Calculated properties

When an ordered monolayer of the phosphonic acid C4H11O3P (R-PO(OH)2 → RPO3H* + ½ H2, R = butyl) on clean Al(111) (4.15 molecules per nm², 2 per cell) is calculated with optB88-vdW on rev-vdW-DF2 geometries (remark: this kind of calculation missed its lab check; such changes were mostly too negative; noisy by about 0.05 eV; a thicker slab binds a little more weakly), the work function change upon coating is -1.73 eV.

When an ordered monolayer of the silanetriol C18H40O3Si (O-H* + R-Si(OH)3 → O-Si(OH)2R* + H2O, R = octadecyl) on hydroxylated monoclinic HfO2 (-111) carrying terminal OH at 2.3 nm⁻² and bridging OH at 2.3 nm⁻² (2.29 molecules per nm², 1 per cell) is calculated with r2SCAN+rVV10 on rev-vdW-DF2 geometries (remark: this kind of calculation missed its lab check; such changes were mostly too negative; the silanes aren't cross-linked; protons moved, so the layer isn't quite the equation's product; includes a rearrangement of the surface), the WF shift vs. uncoated substrate (flat-band vacuum-level step) is -1.30 eV.

We ran rev-vdW-DF2 on an ordered monolayer of the carboxylic acid C12H25NO2 (R-COOH → RCOO* + H*, R = 11-aminoundecyl, H* on a surface anion) on clean rutile TiO2 (110) surface (2.61 molecules per nm², 1 per cell) (remark: this kind of calculation missed its lab check; sensitive to the slab's thickness; such changes were mostly too negative) and found that its WF shift vs. uncoated substrate (flat-band vacuum-level step) is -1.98 eV.

When an ordered monolayer of the phosphonic acid C12H11O3P (R-PO(OH)2 → RPO3H* + H*, R = biphenyl-4-yl, H* on a surface anion) on bare GaN(10-10) (2.43 molecules per nm², 2 per cell) is calculated with BEEF-vdW on rev-vdW-DF2 geometries (remark: this kind of calculation missed its lab check; such changes were mostly too negative; protons moved, so the layer isn't quite the equation's product), the WF shift vs. uncoated substrate (flat-band vacuum-level step) is 1.25 eV.